At the HISS level, MgZrCuZn in F$\bar{4}$3m shows a lowest optical phonon at the zone centre (negative if imaginary) of 127.4 cm⁻¹. According to DFT (PBEsol), MgS in R3m has a lowest optical phonon at the zone centre (negative if imaginary) of 34.57 cm⁻¹, a mean lattice thermal conductivity at 300 K of 20.59 W/(m K), a lattice thermal conductivity across the c axis at 300 K of 21.77 W/(m K), a lattice thermal conductivity along the c axis at 300 K of 18.23 W/(m K) and a mean lattice thermal conductivity at 300 K with a single isotope of each element of 21.43 W/(m K). At the SevenNet-l3i5 (machine-learned potential) level, YNiAuZn in R3m (+1.5% biaxial strain in the (0001) plane) shows a lowest optical phonon at the zone centre (negative if imaginary) of 90.73 cm⁻¹. At the DFT (PBEsol) level, W$_2$VC$_2$Si in Cm shows a lowest optical phonon at the zone centre (negative if imaginary) of 152.1 cm⁻¹, an electron-phonon coupling constant λ of 0.838 and an electrons' mean free path at 300 K of 1.679 nm. At the MACE-MPA-0 (machine-learned potential) level, NaHgSbTe$_4$ in I$\bar{4}$ (remark: doubtful: it relaxed to a cell whose proportions differ from the given one's by over 8%) shows a lowest optical phonon at the zone centre (negative if imaginary) of 20.80 cm⁻¹. At the DFT (PBEsol) level, Sr$_4$CdHgAs$_4$ in Cm (-1% biaxial strain in the (001) plane) shows a lowest optical phonon at the zone centre (negative if imaginary) of 51.67 cm⁻¹. At the PET-MAD-S 1.6 (machine-learned potential) level, KTaN$_2$ in I$\bar{4}$2d shows a lowest optical phonon at the zone centre (negative if imaginary) of 76.13 cm⁻¹. At the r2SCAN meta-GGA level, Ta$_2$NiIrPt$_2$Zn$_2$ in C222 (+1.6% biaxial strain in the (001) plane) shows a lowest optical phonon at the zone centre (negative if imaginary) of 62.52 cm⁻¹.